EuPtGa in Pnma / r2SCAN / quadrupole coupling size (Ga): 16.0 MHz / highest NQR line (Ga): 8.62 MHz
tetragonal VMnPd14 in No. 123 / r2SCAN / quadrupole coupling size (Mn): 1.57 MHz / highest NQR line (Mn): 0.470 MHz
monoclinic InGa3Al in No. 12 / r2SCAN / quadrupole coupling size (Al): 4.78 MHz / highest NQR line (Al): 1.43 MHz
MgHfMoO6 in P42nm / r2SCAN / quadrupole coupling size (Hf): 890 MHz / highest NQR line (Hf): 190 MHz / field gradient Vzz (Mo): -3.27 ×10²¹ V/m² / field gradient's asymmetry (Mo): 0.46 / quadrupole coupling size (Mo): 1.74 MHz / highest NQR line (Mo): 0.502 MHz
tetragonal LiEu2Pd4Si3 in No. 115 / r2SCAN / quadrupole coupling size (Eu): 105 MHz / highest NQR line (Eu): 31.4 MHz
rhombohedral Sc4PdCu2Zn in No. 166 / r2SCAN / quadrupole coupling size (Cu): 1.34 MHz / highest NQR line (Cu): 0.668 MHz / field gradient Vzz (Zn): -0.84 ×10²¹ V/m² / field gradient's asymmetry (Zn): 0.00 / quadrupole coupling size (Zn): 2.48 MHz / highest NQR line (Zn): 0.743 MHz
triclinic CuMoF6 in No. 2 / r2SCAN+U / quadrupole coupling size (Mo): 5.76 MHz / highest NQR line (Mo): 1.58 MHz
SrMg2Ag3 in Cmcm / r2SCAN / quadrupole coupling size (Mg): 3.41 MHz / highest NQR line (Mg): 0.997 MHz
NaSb(PO4)2 in C2/m / r2SCAN / quadrupole coupling size (Sb): 49.5 MHz / highest NQR line (Sb): 14.8 MHz / field gradient Vzz (P): -5.82 ×10²¹ V/m² / field gradient's asymmetry (P): 0.16
hexagonal Ni2Cu3Al3 in No. 189 / r2SCAN / quadrupole coupling size (Cu): 14.9 MHz / highest NQR line (Cu): 7.45 MHz / field gradient Vzz (Al): 2.32 ×10²¹ V/m² / field gradient's asymmetry (Al): 0.61 / quadrupole coupling size (Al): 8.21 MHz / highest NQR line (Al): 2.32 MHz
orthorhombic Fr2ZnTiS4 in No. 70 / r2SCAN+rVV10 / quadrupole coupling size (S): 9.10 MHz / highest NQR line (S): 4.56 MHz
tetragonal TiRhCuZn in No. 119 / r2SCAN / quadrupole coupling size (Zn): 0.483 MHz / highest NQR line (Zn): 0.145 MHz
tetragonal Sc2TiAl9 in No. 123 / r2SCAN / quadrupole coupling size (Ti): 5.46 MHz / highest NQR line (Ti): 1.17 MHz
monoclinic Zr2NiGeSi in No. 12 / r2SCAN / quadrupole coupling size (Ge): 39.7 MHz / highest NQR line (Ge): 6.57 MHz / field gradient Vzz (Si): 3.51 ×10²¹ V/m² / field gradient's asymmetry (Si): 0.33
KNaSnF6 in P312 / r2SCAN / quadrupole coupling size (Na): 1.46 MHz / highest NQR line (Na): 0.732 MHz / field gradient Vzz (Sn): 2.33 ×10²¹ V/m² / field gradient's asymmetry (Sn): 0.00 / field gradient Vzz (F): 10.7 ×10²¹ V/m² / field gradient's asymmetry (F): 0.10
orthorhombic GdPd2Si in No. 62 / r2SCAN / quadrupole coupling size (Pd): 107 MHz / highest NQR line (Pd): 29.4 MHz / field gradient Vzz (Si): 1.80 ×10²¹ V/m² / field gradient's asymmetry (Si): 0.87
orthorhombic RbLuZnO3 in No. 63 / r2SCAN / quadrupole coupling size (Lu): 1349 MHz / highest NQR line (Lu): 261 MHz / field gradient Vzz (Zn): -10.2 ×10²¹ V/m² / field gradient's asymmetry (Zn): 0.38 / quadrupole coupling size (Zn): 30.0 MHz / highest NQR line (Zn): 8.75 MHz
Cs2Ag2Ni(SCN)6·2H2O in P21/c / r2SCAN+rVV10 / quadrupole coupling size (O): 7.92 MHz / highest NQR line (O): 2.17 MHz
orthorhombic Mo2CoRh in No. 47 / r2SCAN / quadrupole coupling size (Co): 23.1 MHz / highest NQR line (Co): 4.94 MHz / field gradient Vzz (Rh): 1.22 ×10²¹ V/m² / field gradient's asymmetry (Rh): 0.71
trigonal RbTlSrCl6 in No. 163 / r2SCAN+rVV10 / quadrupole coupling size (Cl): 24.8 MHz / highest NQR line (Cl): 12.6 MHz
trigonal SrMg2P2 in No. 164 / r2SCAN / quadrupole coupling size (Mg): 1.10 MHz / highest NQR line (Mg): 0.330 MHz / field gradient Vzz (P): 0.11 ×10²¹ V/m² / field gradient's asymmetry (P): 0.00
monoclinic Ac2UAs2N2 in No. 12 / r2SCAN / quadrupole coupling size (As): 13.7 MHz / highest NQR line (As): 7.54 MHz / field gradient Vzz (N): -0.92 ×10²¹ V/m² / field gradient's asymmetry (N): 0.48 / quadrupole coupling size (N): 0.452 MHz / highest NQR line (N): 0.393 MHz
orthorhombic BaGa2Ge2 in No. 63 / r2SCAN / quadrupole coupling size (Ga): 13.5 MHz / highest NQR line (Ga): 7.42 MHz / field gradient Vzz (Ge): 4.55 ×10²¹ V/m² / field gradient's asymmetry (Ge): 0.32 / quadrupole coupling size (Ge): 21.5 MHz / highest NQR line (Ge): 3.56 MHz
monoclinic InS (indium monosulfide) in No. 12 / r2SCAN+rVV10 / quadrupole coupling size (S): 5.25 MHz / highest NQR line (S): 2.69 MHz
monoclinic Y2ZnInAl in No. 11 / r2SCAN / quadrupole coupling size (In): 153 MHz / highest NQR line (In): 25.3 MHz / field gradient Vzz (Al): -1.33 ×10²¹ V/m² / field gradient's asymmetry (Al): 0.44 / quadrupole coupling size (Al): 4.72 MHz / highest NQR line (Al): 1.37 MHz
triclinic C6H20BGaO in No. 2 / r2SCAN+rVV10 / quadrupole coupling size (B): 1.07 MHz / highest NQR line (B): 0.610 MHz / field gradient Vzz (O): -19.7 ×10²¹ V/m² / field gradient's asymmetry (O): 0.64 / quadrupole coupling size (O): 12.2 MHz / highest NQR line (O): 3.43 MHz
rhombohedral LaHfAs2 in No. 166 / r2SCAN / quadrupole coupling size (Hf): 318 MHz / highest NQR line (Hf): 68.2 MHz / field gradient Vzz (As): -0.95 ×10²¹ V/m² / field gradient's asymmetry (As): 0.00 / quadrupole coupling size (As): 7.15 MHz / highest NQR line (As): 3.58 MHz
rhombohedral LaCuPCl in No. 166 / r2SCAN+rVV10 / quadrupole coupling size (Cu): 6.41 MHz / highest NQR line (Cu): 3.21 MHz / field gradient Vzz (P): -0.071 ×10²¹ V/m² / field gradient's asymmetry (P): 0.00 / field gradient Vzz (Cl): -0.63 ×10²¹ V/m² / field gradient's asymmetry (Cl): 0.00
hexagonal ScCo2Sn in No. 194 / r2SCAN / quadrupole coupling size (Co): 16.0 MHz / highest NQR line (Co): 3.15 MHz / field gradient Vzz (Sn): -6.28 ×10²¹ V/m² / field gradient's asymmetry (Sn): 0.53
rhombohedral TiVSe3 in No. 148 / r2SCAN / quadrupole coupling size (V): 0.608 MHz / highest NQR line (V): 0.130 MHz / field gradient Vzz (Se): -5.86 ×10²¹ V/m² / field gradient's asymmetry (Se): 0.33
monoclinic BaBiBO4 (barium bismuth oxyborate) in No. 11 / r2SCAN / quadrupole coupling size (Bi): 546 MHz / highest NQR line (Bi): 89.0 MHz / field gradient Vzz (B): 0.50 ×10²¹ V/m² / field gradient's asymmetry (B): 0.32 / quadrupole coupling size (B): 0.495 MHz / highest NQR line (B): 0.252 MHz
tetragonal ScHfRuZn in No. 99 / r2SCAN / quadrupole coupling size (Hf): 227 MHz / highest NQR line (Hf): 48.6 MHz / field gradient Vzz (Ru): 1.98 ×10²¹ V/m² / field gradient's asymmetry (Ru): 0.00 / quadrupole coupling size (Ru): 22.0 MHz / highest NQR line (Ru): 6.61 MHz